hydroxyl-terminated α-Al₂O₃(0001) (15.3 μ-OH/nm²), band of the Mo-O stretch of O bonded to Al and Mo (one mode per cell) at the reacting site before the step O-MoF5* + H2O → O-MoF4(OH)* + HF (earlier: MoF6 binds at O-H and loses F as HF), cell covering 1.4 square nanometres by r2SCAN+rVV10 (remark: not checked against measurements) -> surface-normal component of the infrared intensity per cell 160 km/mol
the gas-phase reaction CoCl2(tmeda) + NH3 → CoCl(NH2)(tmeda) + HCl, tmeda: tetramethylethylenediamine by ωB97M-V//PBE0-D3(BJ) (remark: not checked against measurements) -> reaction enthalpy ΔHr at T = 298 K 136.1 kJ/mol, reaction Gibbs energy, ΔrG, at T = 298 K and p = 1 bar 135 kJ/mol, reaction Gibbs energy, ΔrG, at T = 500 K and p = 1 bar 133 kJ/mol, reaction Gibbs energy, ΔrG, at T = 700 K and p = 1 bar 130 kJ/mol
Mg single atom + V_Se(top) + V_Se(bottom), same column, in free-standing 1H-WSe₂ monolayer, adatom at its binding site by r2SCAN+rVV10 (remark: this method missed its lab check) -> vertical distance from the sheet midplane 2.18 angstrom
the gas-phase ion-pair formation e⁻ + Al(NEtMe)3 → Al(NEtMe)2⁻ + NEtMe⁺ (rearranged) + e⁻ by B2GP-PLYP-D3(BJ)//ωB97X-D3(BJ) (remark: not checked against measurements) -> thermodynamic threshold (T = 0 K) 8.01 eV
reaction [Sc(H₂O)₇]³⁺ + C₂O₄²⁻ ⇌ [Sc(C₂O₄)(H₂O)₅]⁺ + 2 H₂O in aqueous solution, ligand, in any protonation state: oxalate by ωB97M-V/SMD//B3LYP-D4 with 12 explicit outer waters (remark: this method missed its lab check; the method's mean absolute error on like measurements is 1.8 log units) -> base-10 logarithm of the binding constant K at 25 °C 12.2, standard Gibbs free energy of reaction at 25 °C -69.9 kJ/mol
a-InGaZnO₄ cooled at a rate of 270 × 10¹² K/s, In atom (neighbours O at 2.13, 2.15, 2.16, 2.18, 2.19 and 2.50 Å; nearest metal Zn at 2.98 Å; 4.76 Å from the defect) at an O vacancy (charge +1; the missing O was bonded to 1 In and 2 Zn; nearest metals Zn at 1.7 Å, In at 1.9 Å, Zn at 2.3 Å, In at 3.3 Å and Zn at 3.3 Å) by r2SCAN meta-GGA (remark: a learned potential made the glass; it may ionize in a larger cell; this form is never the stable one in HSE06) -> s-projected atomic spin population (PAW sphere) 0.005 electrons, p component of the local spin magnetization in the PAW sphere 0.001 electrons, spin-up minus spin-down d occupation in the atom's PAW sphere 0.001 electrons
hydroxylated monoclinic HfO₂(1̄11) surface (2.3 terminal OH/nm², 2.3 bridging OH/nm²), surface O atom (bonded to H and Hf, and to Si of the adsorbate; donating an H bond to O; 0.1 Å below the adsorbate-free surface's top heavy atom) beside intact adsorbed Si2Cl6, at a coverage of 0.76/nm² by r2SCAN+rVV10 (remark: partly dissociated, with a bond stretched by over 18%; at best metastable, as a reacted form is lower) -> bond length d(O-H) 0.97 angstrom, bond length d(O-Hf) 2.33 angstrom, bond length between surface O and adsorbate Si 1.72 angstrom, H-to-acceptor separation in the H bond donated to oxygen 1.99 angstrom
brookite TiO2 with 1 Zr for Ti in 8 formula units, stress-free by HSE06 on r2SCAN+rVV10 geometries (remark: the same calculation in r2SCAN+rVV10 missed its lab check; these methods wrongly put other TiO2 phases below rutile; the brookite cell's phonons weren't tested) -> relative energy (rutile = 0) -49.4 meV per formula unit
clean Co(0001), ordered monolayer of the amine C18H39N (R-NH2 → RNH2*, R = octadecyl), Γ = 5.44 molecules nm⁻², 2/cell by BEEF-vdW on rev-vdW-DF2 geometries (remark: not checked against measurements) -> monolayer formation energy per molecule from the uncoated substrate and the vapor (negative values favorable) -1.48 eV, work function of the bare surface 5.14 eV
Σ29 (520)[001] symmetric tilt grain boundary in fcc Cu by r2SCAN + Landauer transport (remark: this method missed its lab check) -> resistance-area product 0.147 fΩ m², 1 − T̄ (T̄ = mean electron transmission probability) 14.5 %, Landauer conductance divided by cross-sectional area 0.9835 ×10¹⁵ S/m²
the gas-phase dissociation OsF4 → OsF3 + F by CCSD(T)//ωB97X-D3(BJ) (remark: not checked against measurements; a ground state's spin is unsure) -> bond dissociation energy D_0 4.31 eV
amorphous In-Ga-Zn oxide (In:Ga:Zn = 4:2:3), O atom (bonded to 1 In, 1 Ga and 1 Zn; 2.88 Å from the defect) at an O vacancy holding one H (charge +1; as H on metal; the missing O was bonded to 1 In, 1 Ga and 2 Zn; nearest metals Ga at 1.7 Å, Zn at 2.1 Å, In at 2.5 Å, Zn at 2.8 Å and Zn at 3.5 Å) by r2SCAN meta-GGA (remark: not checked against measurements; a learned potential made the glass; without the cell's charged background, about 0.2 eV higher per unit of positive charge; with the core hole its sign may differ) -> ΔEB(O 1s, initial state) with respect to the pristine-film O average 0.33 eV, initial-state O 1s core-level shift (CLS) from the same atom's binding energy in the pristine structure 0.07 eV
alpha-silicon nitride, Si-site Na (Na_{Si}), Wyckoff position 6c, coordinated by 4 N at an average distance of 1.74 Å by DD-RSH-CAM -> charge-state transition level (0/-) referenced to the VBM 1.93 eV, charge-state transition level (0/-) under the CBM 5.32 eV, charge-state transition level (-/3-) referenced to the VBM 3.91 eV, charge-state transition level (-/3-) under the CBM 3.34 eV
initially bare wurtzite ZnO(101̄0) slab with 3.0 adsorbed HCl per nm², reaction HCl(g) → HCl(surface, split or whole), simulation cell with a 1.34 nm² cross-section parallel to the surface by rev-vdW-DF2//r2SCAN+rVV10 (remark: not checked against measurements) -> ΔEr averaged over coverage from 0 to this value -2.08 eV, mean ΔE_rxn from 1.5 nm⁻² up to this coverage -2.04 eV
gold (Au) [Fm3̄m], exchange of a solute Rh atom with a neighboring Au vacancy, d = 2.92 Å, Δ(x, y, z) = (0, 0.5, 0.5) in fractional coordinates by LAK + a wind-force scattering model (remark: the same calculation in r2SCAN missed its lab check; may depend on the cell's size) -> electron-wind coefficient K = Z*_wind ρ for current along the jump (negative for a push along the electron flow) -259 μΩ·cm
LaPd [Cmcm], r2SCAN-relaxed structure, a < c < b by r2SCAN + spin-orbit coupling -> ρλ along the a axis at constant λ 13.0 ×10⁻¹⁶ Ω m², (ρ₀λ)_b, constant mean free path 17.1 ×10⁻¹⁶ Ω m², ρ₀λ product along c (constant mean free path approximation) 9.35 ×10⁻¹⁶ Ω m², constant-mean-free-path ρλ (harmonic mean over the three principal axes) 12.4 ×10⁻¹⁶ Ω m²